- InGaZnO₄ with an amorphous structure, O atom (neighbours Ga at 1.85 Å (which has 4 O), In at 2.10 Å (5 O), In at 2.14 Å (5 O)), melt-quench model no. 4, without defects, 1 eV smearing, energy calibration from the experimental ZnO peak position: r²SCAN with a full core hole (remark: such values missed their lab check; a learned potential made the glass) rising-edge energy at 0.25 Mb in the O K-edge absorption spectrum 531.98 eV, center of mass of the O K-edge XAS spectrum between 528 and 548 eV 538.19 eV, O K-edge XAS peak position (1st of 2 peaks) 534.6 eV, O K-edge absorption peak energy (2nd of 2 peaks) 535.8 eV